Calculated properties

transition-state theory on optB88-vdW//r2SCAN+rVV10 (no better than guessing on published processes) predicts that the initial uptake of Si(NCO)4 with no inhibitor on clean Ru(0001) vs. amorphous SiO₂ with 4.1 OH/nm² (at 10 Pa precursor) (remark: r2SCAN+rVV10 missed its lab check on sticking probabilities; first steps on ideal surfaces, not a film's selectivity; one patch of a glass that a learned potential made; the limits are for a further step that takes 1 s or no time; the reference surface relaxed to a lower form; the slab has a lower form; this approach missed its lab check on selectivity; uptake on Ru(0001) may be too high) has a lower bound on the base-10 logarithm of the uptake rate on Ru(0001) relative to SiO₂ at 250 °C of 6.6, a lower bound on the base-10 logarithm of the uptake rate on Ru(0001) relative to SiO₂ at 350 °C of 3.4, an upper bound on log10 of the uptake-rate ratio, Ru(0001) to SiO₂, at 250 °C of 9.1 and an upper bound on log10 of the uptake-rate ratio, Ru(0001) to SiO₂, at 350 °C of 8.8.